Computed values

Calculations on Ti2S2SeTe (space group P3m1) with r2SCAN+rVV10+SOC yield a mean atomic volume of 21.8 Å³ per atom.

With DFT-r2SCAN, we obtain for silver aluminium oxide (space group I-42d, no. 122) an a-axis lattice constant of 4.981 Å, a lattice constant c of 8.158 Å, a density ρ of 5.475 g/cm3, a mean distance to the closest neighbouring atom of 1.920 Å and an average distance d_avg from Ag to the 4 nearest atoms of 2.399 Å.

Calculations on NiZr3O (space group Cmcm, no. 63) (-0.75% biaxial strain in the (010) plane) with DFT-PBEsol yield a frequency of the lowest Γ-point optical mode (negative values denote imaginary frequencies) of 87.82 cm-1.

With r2SCAN+SOC, we obtain for Ag4AuZr (space group P6/mmm, no. 191) a mean atomic volume of 18.1 Å³ per atom.

Calculations on W2V2CN (space group I-4m2, no. 119) (on the lattice of Ti2W2CN) with DFT-PBEsol yield a DOS within ~0.2 eV of E_F of 0.700 states/eV per atom, a direction-averaged Drude plasma frequency of 3.749 eV, an ω_p (basal plane) of 3.867 eV, an ω_p ∥ c of 3.501 eV, a direction-averaged ρλ of 11.10 10⁻¹⁶ Ω m² and a (ρλ)_ab of 10.79 10⁻¹⁶ Ω m².

With DFT (LDA), we obtain for Ag2TeS (space group Cmc2_1, no. 36) a DOS within ~0.2 eV of E_F of 0.166 states/eV per atom.

Calculations on Ge5C3 (space group R3m, no. 160) with GFN1-xTB (tight binding) yield a mean atomic volume of 16.1 Å³ per atom.

Calculations on SrNi (space group P63/mmc) with DFT-PBEsol yield a frequency of the lowest Γ-point optical mode (negative values denote imaginary frequencies) of 55.34 cm-1.